DFT results

With optB88-vdW//r²SCAN+rVV10, we obtain for the reaction O-H* + HfCp(NMe2)3 → O-Hf(C5H5)(NMe2)2* + HNMe2 (HfCp(NMe2)3 = (cyclopentadienyl)tris(dimethylamido)hafnium) at a full inhibitor layer of 1,3-dimethylimidazol-2-ylidene (bound by IMe + H* → C5H9N2*; 0.7 per nm²) on amorphous SiO2 with 4.1 OH per nm² (1.45 nm² cell) (remark: not checked against measurements; one patch of a glass that a learned potential made; the separated products may be too high; the slab has a lower form) a reaction energy between isolated reactants and isolated products of -1.85 eV.

With B2GP-PLYP-D3(BJ)//ωB97X-D3(BJ), we obtain for gaseous LuI2 (name: lutetium diiodide) (remark: not checked against measurements; probably a little low, as the bonds to iodine come out too short) a vertical EA of 1.62 eV and a vertical detachment energy of the anion of 1.86 eV.

Calculations on the H-H pair (H(i)–H(i)) in rutile (titania) (charge +2, C1 symmetry, local vibrational mode: the highest of 4, mainly a stretch of O-H) with r2SCAN (remark: the perfect host has unstable modes in r2SCAN) yield a deuterium isotope shift of the vibrational frequency in the harmonic approximation (both defect H atoms replaced by D) of -957.0 cm⁻¹, a harmonic isotopic frequency ratio ω_H/ωD (D substituted at both H sites of the defect) of 1.375 and a harmonic isotopic shift on replacing ¹⁶O with ¹⁸O at a site 0.98 Å from the defect's H of -11.2 cm⁻¹.

Calculations on the reaction In (second layer) + Si (top layer) → In (top layer) + Si (second layer) (direct exchange between the top two layers; the two bonded atoms swap places directly, with no adatom or vacancy to help) on 2×1-reconstructed clean Si(001) surface at −1.5% biaxial in-plane strain (in-plane supercell area 2.29 nm²) with r²SCAN+rVV10 (remark: not checked against measurements; the surface rearranged as it relaxed) yield a ΔE‡ of 0.87 eV.

With HSE06, we obtain for Hf on In's site next to interstitial F in InGaZnO4 (P2/m) (with its cations ordered, in its lowest form at each charge) (remark: not checked against measurements) a V_rel (q = 0) of 2.7 Å3, a dE_f/dε for biaxial strain in the (001) plane, tension positive, q = 0 of -109 meV/% and a strain coefficient of the formation energy for uniaxial stress along [100], tension positive, charge state q = 0 of -41 meV/%.

With r²SCAN+rVV10, we obtain for the etch step (*Ge)3GeBr + HBr(g) → (*Ge)2GeBr2 + *GeH (HBr breaking the Ge-Ge back bond) on Br-Ge(111) surface with each top Ge atom singly terminated (A_cell = 1.25 nm²) (remark: this method missed its lab check on barriers) an activation energy Ea with respect to the adsorbed reactant state of 3.39 eV, a ΔE‡ measured from the separated reactants of 3.19 eV, an Ea,rev of 1.22 eV and an effective barrier (largest energy rise from an earlier to a later state along the pathway) of 3.39 eV.

Calculations on the reaction [C2H2N3]* + MoO2Cl2 → Cl* + [C2H2N3]MoO2Cl* at a full inhibitor layer of 1,2,4-triazole (bound by triazole → C2H2N3* + ½ H2; 5.6 per nm²) on clean (100) surface of TiN (in-plane cell area 1.78 nm², pressure of the gas 10 Pa) with transition-state theory on r²SCAN+rVV10 (remark: not checked against measurements; from a constrained structure, not a true saddle; the final products' energy is unknown; with estimated vibrations) yield a log10 of the site-normalized net reaction rate in s⁻¹ at 250 °C, with competing channels neglected of -36.5, a log10 of the site-normalized net reaction rate in s⁻¹ at 400 °C, with competing channels neglected of -28.9 and a log10 of the site-normalized net reaction rate in s⁻¹ at 550 °C, with competing channels neglected of -23.9.

With HSE06-D3(BJ)//r²SCAN+rVV10, we obtain for H2 adsorbed on β-Si3N4(0001) with 6.0 OH and 6.0 NH per nm², carrying the product of O-H* + MoOF4 → O-MoOF3* + HF (in-plane cell area 1.50 nm²) (remark: not checked against measurements; the precursor's own reaction is doubtful; the slab has a lower form) a molecular E_ads, negative for exothermic adsorption of -0.12 eV.

With LAK on r²SCAN geometries, we obtain for an In atom (neighbours O at 2.06, 2.07, 2.08, 2.18 and 2.28 Å; nearest metal Ga at 3.27 Å; 4.31 Å from the defect) at an O vacancy (charge +1; the missing O was bonded to 2 In and 2 Zn; nearest metals Zn at 2.0 Å, In at 2.1 Å, In at 2.4 Å, Zn at 2.8 Å and In at 3.4 Å) in amorphous mixed oxide of indium, gallium and zinc in the atomic proportions 2:1:3 (remark: not checked against measurements; a learned potential made the glass; it may ionize in a larger cell; the isotropic part lacks core polarization; this form is never the stable one in HSE06) an A_iso(¹¹⁵In) of 89.0 MHz, a weakest principal hyperfine coupling to the indium-115 nucleus of 88.0 MHz, a ¹¹⁵In A-tensor principal value (middle by absolute value) of 89.0 MHz and a largest-magnitude principal value of the ¹¹⁵In hyperfine tensor of 90.0 MHz.

Calculations on the reaction O-H* + Hf(OtBu)4 → O-Hf(OtBu)3* + tBuOH (first ligand exchange) on (0001)-oriented α-Al2O3 with a hydroxylated surface, 15.3 bridge-bonded OH per nm² (in-plane supercell area 1.37 nm²) with RPBE//r²SCAN+rVV10 (remark: r2SCAN+rVV10 missed its lab check on barriers) yield a max(Ej − Ei) over all states i and later states j of the reaction path, including the desorbed state of 2.53 eV.

With RPBE//rev-vdW-DF2, we obtain for cod adsorbed on Si-terminated PtSi(011) (axes b < a < c) (cod: 1,5-cyclooctadiene) (remark: the same calculation in rev-vdW-DF2 missed its lab check) a binding energy to the surface (negative if bound) of -1.00 eV and a ΔE_form (ref. CH4(g) and H2(g)) of 8.29 eV.

Calculations on a free-standing (100) slab, 2.32 nm thick, of cubic copper (Fm-3m) (13 monolayers, 300 K, transport along [001]) with PBEsol on rescaled r²SCAN geometries (remark: not checked against measurements) yield a ballistic conductance per unit width at E − EF = -0.2 eV of 30.8 G₀/nm, a ballistic conductance per unit width at E − EF = -0.1 eV of 31.4 G₀/nm, a ballistic conductance per unit width at E − EF = +0.1 eV of 32.3 G₀/nm and a ballistic conductance per unit width at E − EF = +0.2 eV of 33.0 G₀/nm.

Calculations on an O atom (bonded to 1 H at 1.01 Å, 1 Ga at 1.90 Å and 1 In at 2.17 Å; bonded to the added H; 6.8 Å into the amorphous InGaZnO4 from the interface) at an O vacancy with added H (charge +3; 6.3 Å into the amorphous InGaZnO4 from the interface) in a stack of a-SiO2 on a-InGaZnO4 with HSE06 ΔSCF (remark: atoms' shifts narrowly missed their lab check; one small model of the interface; includes a wider rearrangement of the stack; atoms move off their sites; the passivant doesn't stay bonded at the defect) yield an O 1s binding energy shift relative to the average inside the defect-free amorphous InGaZnO4 of 2.05 eV.

With detailed balance with unit sticking on rev-vdW-DF2, we obtain for adsorbed cyclic CH(CH2CH3)CH2CH2CH2CH2 on the CoSi2(110) surface exposing both Co and Si (remark: this method missed its lab check on binding energies) a common logarithm of the desorption rate coefficient k_des in s⁻¹ at 200 °C of 10.2, a common logarithm of the desorption rate coefficient k_des in s⁻¹ at 300 °C of 11.4 and a common logarithm of the desorption rate coefficient k_des in s⁻¹ at 400 °C of 12.2.

Calculations on an ordered monolayer of the phosphonic acid C8H19O3P (R-PO(OH)2 → RPO3H* + ½ H2, R = octyl) on clean Ru(0001) (molecular coverage 4.54 nm⁻², 2 per periodic cell) with BEEF-vdW on rev-vdW-DF2 geometries (remark: not checked against measurements) yield a monolayer formation energy per molecule from the uncoated substrate and the vapor (negative values favorable) of -1.90 eV and a work function of the unfunctionalized surface of 5.23 eV.

Calculations on the surface reaction AlH3F* + RuF4* ⟶ RuHF4* + AlH2F* on the Al-terminated RuAl(100) slab with rev-vdW-DF2 (remark: this method missed its lab check; the barrier may be too low, as DFT didn't follow the whole path) yield a reaction barrier referenced to the separately adsorbed reactants of 1.76 eV.

With HISS, we obtain for interstitial carbon near the interfaces of SiO2 on the polar basal faces of 4H-SiC (6.1 Å into the 4H-SiC from interface 2, the C face, (000-1), of 4H-SiC against SiO2, bonded to 1 C + 2 Si at charge +2, bonded to 4 Si at charge -2) (remark: one site in one model; a lower state of another sort isn't counted; the same calculation in HSE06 missed its lab check) a (+2/+1) charge transition level above the VBM of 4H-SiC of 0.95 eV.

Calculations on gaseous LaCl2(NCO) (name: dichloro(isocyanato)lanthanum) with r²SCAN-D4//ωB97X-D3(BJ) (remark: not checked against measurements) yield a vertical IE of 9.93 eV, an adiabatic ionization energy (AIE) of 9.57 eV, a vertical EA of 1.46 eV, an EA_adiab of 1.53 eV and a vertical detachment energy of the anion of 1.70 eV.

With HSE06 on r²SCAN+rVV10 geometries, we obtain for 2H-WS2 (P63/mmc) with Ta on 12.5% of the W sites (2.3×10²¹ cm⁻³) (bulk layered crystal, periodic array of neutral dopants, at the undoped r2SCAN+rVV10 lattice, no spin-orbit coupling) (remark: this method missed its lab check) an optical m* (undoped host, RBA, same hole density p) of 0.779 m_e and a rigid-band unscreened plasma energy of the pristine host at equal hole density of 2.02 eV.

Calculations on monoclinic (P21/c) HfO2 with N on 3.12% of the anion sites and F on 3.12% of the anion sites (relaxed lattice, Hf32O60N2F2 simulation cell) with HSE06 (remark: not checked against measurements) yield a theoretical band gap Eg (counting any defect levels) of 5.42 eV.

With r²SCAN + Boltzmann transport with a constant mean free path, we obtain for tetragonal Mo2B (I4/mcm) (r2SCAN structure) (remark: not checked against measurements; the lattice has imaginary phonons at 295 K in one or more functionals) an orbital MR (B ⊥ I, Bλ = 100 T nm, three-axis average) of 2.0 %, an orbital MR (B ⊥ I, Bλ = 1000 T nm, three-axis average) of 45 %, a longitudinal orbital magnetoresistance Δρ/ρ at Bℓ = 100 T nm, averaged over three axes of 0.93 % and a longitudinal orbital magnetoresistance Δρ/ρ at Bℓ = 1000 T nm, averaged over three axes of 16 %.

With detailed balance with unit sticking on rev-vdW-DF2, we obtain for W(CH3)6/W(110) (remark: this method missed its lab check on binding energies) a common logarithm of the desorption rate coefficient k_des in s⁻¹ at 200 °C of 7.5, a common logarithm of the desorption rate coefficient k_des in s⁻¹ at 300 °C of 9.0 and a common logarithm of the desorption rate coefficient k_des in s⁻¹ at 400 °C of 10.0.

With r2SCAN, we obtain for O at the coincidence interface of Ir(111) with Ta-terminated WC-type TaN(0001) (one solute atom per 1.02 nm², matched at 16:13 surface cells, rotated by 13.9°, TaN strained by 2.7% and 2.7%) (remark: not checked against measurements; an idealized interface, with no sites tried inside the TaN; the host has moments that may be an artifact; the conductor would break within itself first) a ΔE_seg^s, bulk Ir substitutional site → Ir fracture surface (negative if segregation is favored) of -3.74 eV.

Calculations on the etch step (*Si)2(*SiF)Si• + CHF3(g) → (*Si)2(*SiF)SiF + CHF2(g) (the dangling bond taking F from CHF3) on mono-F-terminated Si(100)-(2×1) (one F bonded to each dimer atom) (1.18 nm² slab cell) with RPBE//r²SCAN+rVV10 (remark: not checked against measurements) yield a binding energy of the reactant on the surface before reaction (negative if bound) of 0.18 eV, a ΔE (separated reactants → separated products) of -0.19 eV, a final-state energy before desorption, relative to the separated reactants of -0.01 eV and a desorption energy of the volatile product of -0.19 eV.